According to LAK on r2SCAN geometries, an O atom (bonded to 1 In, 1 Ga and 1 Zn at 1.84 to 2.05 Å) (the lower in coupling of 2 such) in a-InGaZnO<sub>4</sub> at a low density of 4.75 g/cm³ (quenched sample no. 5, free of defects) (remark: such values missed their lab check; a learned potential made the glass) has a quadrupole coupling C_Q of ¹⁷O of 4.01 MHz.

According to r²SCAN, an O atom (bonded to 2 In and 1 Ga; 3.40 Å from the defect) at an O vacancy (charge 0; the missing O was bonded to 2 In and 2 Zn; nearest metals Zn at 1.7 Å, In at 1.7 Å, In at 2.3 Å, Zn at 3.0 Å and Ga at 3.5 Å) in amorphous In-Ga-Zn oxide (In:Ga:Zn = 1:1:2) (remark: such values missed their lab check; a learned potential made the glass; the structure isn't a minimum in HSE06) has a quadrupole coupling C_Q of ¹⁷O of 3.31 MHz and a field-gradient asymmetry η of 0.72.

According to HSE06 on r2SCAN geometries, an O atom (bonded to 2 Ga and 2 Zn at 1.90 to 2.12 Å) in amorphous InGaZnO_x (In/Ga/Zn molar ratio 1/3/6) (quenched sample no. 4, free of defects) (remark: such values missed their lab check; a learned potential made the glass; the sign means little, as η is near 1) has a quadrupole coupling C_Q of ¹⁷O of 2.27 MHz.

At the LAK on r2SCAN geometries level, an O atom (bonded to 2 In and 1 Zn; 1.74 Å from the defect) at interstitial H (charge +1; as a hydroxyl; nearest metals Ga at 2.3 Å, Zn at 2.5 Å, Zn at 2.9 Å, In at 3.0 Å and In at 3.1 Å) in amorphous InGaZnO_x (In/Ga/Zn molar ratio 2/2/1) (remark: such values missed their lab check; a learned potential made the glass) shows a quadrupole coupling C_Q of ¹⁷O of 2.69 MHz.

According to r²SCAN, an O atom (bonded to 1 In and 2 Ga at 1.86 to 2.16 Å) in amorphous oxide of In and Ga in the atomic ratio 1:1 (quenched sample no. 1, free of defects) (remark: such values missed their lab check; a learned potential made the glass; the sign means little, as η is near 1) has a quadrupole coupling C_Q of ¹⁷O of 3.70 MHz and a field-gradient asymmetry η of 0.91.

According to LAK on r2SCAN geometries, an O atom (bonded to 2 In and 2 Zn; 3.10 Å from the defect) at an O vacancy holding one H (charge -1; as H on metal; the missing O was bonded to 1 In, 1 Ga and 1 Zn; nearest metals In at 2.0 Å, Zn at 2.1 Å, Ga at 2.6 Å, Ga at 3.2 Å and Zn at 3.5 Å) in amorphous InGaZnO_x (In/Ga/Zn molar ratio 1/2/1) (remark: such values missed their lab check; a learned potential made the glass; metals trap two of the electrons, and in HSE06 such forms are almost never as stable as charge +1; includes a lasting rearrangement of the glass) has a quadrupole coupling C_Q of ¹⁷O of 1.62 MHz.

At the HSE06 on r2SCAN geometries level, an O atom (bonded to 3 Ga at 1.83 to 1.99 Å) (the higher in coupling of 2 such) in am-Ga<sub>2</sub>O<sub>3</sub> (quenched sample no. 4, free of defects) (remark: such values missed their lab check; a learned potential made the glass) shows a quadrupole coupling C_Q of ¹⁷O of 6.74 MHz.

At the HSE06 on r2SCAN geometries level, an O atom (bonded to 4 In at 2.10 to 2.41 Å) in amorphous InGaZnO_x (In/Ga/Zn molar ratio 10/1/1) (quenched sample no. 1, free of defects) (remark: such values missed their lab check; a learned potential made the glass) shows a quadrupole coupling C_Q of ¹⁷O of 2.80 MHz.

According to HSE06 on r2SCAN geometries, an O atom (bonded to 2 In, 1 Ga and 1 Zn; 3.46 Å from the defect) at an O vacancy (charge +2; the missing O was bonded to 3 In; nearest metals In at 2.3 Å, In at 2.4 Å, In at 2.7 Å, Ga at 3.0 Å and Zn at 3.1 Å) in amorphous InGaZnO_x (In/Ga/Zn molar ratio 4/2/3) (remark: such values missed their lab check; a learned potential made the glass; includes a lasting rearrangement of the glass) has a quadrupole coupling C_Q of ¹⁷O of -3.11 MHz.

At the HSE06 on r2SCAN geometries level, an O atom (bonded to 3 In; 3.13 Å from the defect) at an O vacancy holding one H (charge -1; as H on metal; the missing O was bonded to 3 In; nearest metals In at 1.5 Å, In at 2.1 Å, In at 2.4 Å, Zn at 2.4 Å and In at 3.6 Å) in amorphous oxide of In and Zn in the atomic ratio 2:1 (remark: such values missed their lab check; a learned potential made the glass; it may ionize in a larger cell; metals trap two of the electrons, and in HSE06 such forms are almost never as stable as charge +1; includes a lasting rearrangement of the glass) shows a quadrupole coupling C_Q of ¹⁷O of -5.17 MHz.

At the LAK on r2SCAN geometries level, an O atom (bonded to 2 In, 1 Ga and 1 Zn; 2.91 Å from the defect) at an O vacancy holding two H (charge +2; as one H on metal and a hydroxyl; the missing O was bonded to 2 In and 1 Zn; nearest metals In at 2.0 Å, In at 2.1 Å, Zn at 2.3 Å, In at 3.2 Å and Zn at 3.3 Å) in amorphous InGaZnO_x (In/Ga/Zn molar ratio 5/1/3) (remark: such values missed their lab check; a learned potential made the glass) shows a quadrupole coupling C_Q of ¹⁷O of -1.04 MHz.

According to HSE06 on r2SCAN geometries, an O atom (bonded to 2 In and 1 Ga; 2.84 Å from the defect) at interstitial H (charge -1; as a hydroxyl; nearest metals Ga at 2.4 Å, Ga at 2.5 Å, Ga at 2.5 Å, Ga at 2.7 Å and In at 3.3 Å) in amorphous InGaZnO_x (In/Ga/Zn molar ratio 1/3/2) (remark: such values missed their lab check; a learned potential made the glass; it may ionize in a larger cell; metals trap two of the electrons, and in HSE06 such forms are almost never as stable as charge +1) has a quadrupole coupling C_Q of ¹⁷O of 4.08 MHz.

According to LAK on r2SCAN geometries, an O atom (neighbours In at 2.12 Å (which has 4 O), In at 2.16 Å (5 O), In at 2.19 Å (5 O), In at 2.55 Å (5 O); 2.62 Å from the defect) at interstitial H (charge -1; as H on metal; nearest metals In at 1.8 Å, In at 2.0 Å, In at 2.8 Å, In at 3.2 Å and In at 3.3 Å) in am-In<sub>2</sub>O<sub>3</sub> (remark: such values missed their lab check; a learned potential made the glass; usually not the lowest form at this charge) has a quadrupole coupling C_Q of ¹⁷O of 3.42 MHz and a field-gradient asymmetry η of 0.42.

At the LAK on r2SCAN geometries level, an O atom (bonded to 1 In and 2 Ga; 3.34 Å from the defect) at interstitial H (charge +1; as a hydroxyl; nearest metals Ga at 2.4 Å, Ga at 2.5 Å, In at 2.6 Å, In at 2.9 Å and In at 3.1 Å) in amorphous oxide of In and Ga in the atomic ratio 1:2 (remark: such values missed their lab check; a learned potential made the glass) shows a quadrupole coupling C_Q of ¹⁷O of 4.52 MHz.

At the LAK on r2SCAN geometries level, an O atom (bonded to 1 In, 1 Ga and 1 Zn; 2.95 Å from the defect) at interstitial H (charge -1; as H on metal; nearest metals Zn at 1.6 Å, In at 2.0 Å, Zn at 2.8 Å, Zn at 3.5 Å and Zn at 3.6 Å) in amorphous InGaZnO_x (In/Ga/Zn molar ratio 2/1/2) (remark: such values missed their lab check; a learned potential made the glass; usually not the lowest form at this charge) shows a quadrupole coupling C_Q of ¹⁷O of 4.94 MHz.

According to LAK on r2SCAN geometries, an O atom (bonded to 3 In and 1 Zn; 3.17 Å from the defect) at an O vacancy holding one H (charge -1; as H on metal; the missing O was bonded to 3 In; nearest metals In at 1.5 Å, In at 2.2 Å, Ga at 2.5 Å, In at 2.7 Å and In at 3.5 Å) in amorphous InGaZnO_x (In/Ga/Zn molar ratio 3/1/2) (remark: such values missed their lab check; a learned potential made the glass; it may ionize in a larger cell; metals trap two of the electrons, and in HSE06 such forms are almost never as stable as charge +1; includes a lasting rearrangement of the glass) has a quadrupole coupling C_Q of ¹⁷O of -1.66 MHz.

According to HSE06 on r2SCAN geometries, an O atom (bonded to 2 In, 1 Ga and 1 Zn at 1.93 to 2.16 Å) in amorphous InGaZnO_x (In/Ga/Zn molar ratio 2/1/1) (quenched sample no. 5, free of defects) (remark: such values missed their lab check; a learned potential made the glass) has a quadrupole coupling C_Q of ¹⁷O of 1.64 MHz.

According to HSE06 on r2SCAN geometries, an O atom (bonded to 1 In and 2 Ga; 2.83 Å from the defect) at interstitial H (charge +1; as a hydroxyl; nearest metals In at 2.6 Å, In at 2.6 Å, In at 2.9 Å, In at 3.2 Å and Ga at 3.4 Å) in amorphous oxide of In and Ga in the atomic ratio 2:1 (remark: such values missed their lab check; a learned potential made the glass) has a quadrupole coupling C_Q of ¹⁷O of 5.93 MHz.

At the LAK on r2SCAN geometries level, an O atom (bonded to 1 In, 1 Ga and 2 Zn at 1.92 to 2.23 Å) in amorphous InGaZnO_x (In/Ga/Zn molar ratio 2/1/3) (quenched sample no. 1, free of defects) (remark: such values missed their lab check; a learned potential made the glass; the sign means little, as η is near 1) shows a quadrupole coupling C_Q of ¹⁷O of -1.80 MHz.

At the LAK on r2SCAN geometries level, an O atom (bonded to 1 Ga and 2 Zn; 3.08 Å from the defect) at an O vacancy (charge +2; the missing O was bonded to 2 Ga and 1 Zn; nearest metals Zn at 2.6 Å, Ga at 2.9 Å, Ga at 3.0 Å, Ga at 3.1 Å and Ga at 3.2 Å) in amorphous oxide of Ga and Zn in the atomic ratio 2:1 (remark: such values missed their lab check; a learned potential made the glass; the sign means little, as η is near 1) shows a quadrupole coupling C_Q of ¹⁷O of 4.45 MHz.